Simulation summary

PET-OMAD-S (machine-learned potential) run on Li4Au2AlPb intermetallic (space group R3m, rhombohedral) finished: V/N = 16.3 Å³ per atom
LDA run on MoSeTe (space group P-6m2, hexagonal) finished: V/N = 21.6 Å³ per atom
PBE run on cesium gold gallium chloride (Cs2AuGaCl6) (space group Fm-3m, cubic) finished: V/N = 28.2 Å³ per atom
r2SCAN+D3(BJ) run on lithium copper sulfide (LiCuS) (space group F-43m, cubic), pressure: 8 GPa finished: V/N = 12.6 Å³ per atom
rev-vdW-DF2 run on lanthanum yttrium oxide (LaYO3) (space group P3m1, trigonal) finished: V/N = 14.9 Å³ per atom
optB88-vdW run on gold chloride (AuCl) (space group P42/ncm, tetragonal) finished: V/N = 25.1 Å³ per atom
WC run on B2NP (space group P-4m2, tetragonal) finished: V/N = 8.6 Å³ per atom
PBEsol run on lutetium lead niobium oxide (LuPb2NbO6) (space group P4/mmm, tetragonal) finished: V/N = 14.1 Å³ per atom
r2SCAN run on ZnGeTi2O6 (space group R3), -3% biaxial strain in the (0001) plane finished: V/N = 11.0 Å³ per atom
PBE run on AlVCSi (space group R3m, rhombohedral) finished: V/N = 12.0 Å³ per atom
PBEsol run on PbSn intermetallic (space group F222, orthorhombic), under biaxial strain of +1% in the (100) plane finished: V/N = 29.5 Å³ per atom
PET-OMat-S (machine-learned potential) run on titanium tungsten oxide (TiWO5) (space group Amm2, orthorhombic), under biaxial strain of -3.6% in the (001) plane finished: V/N = 12.9 Å³ per atom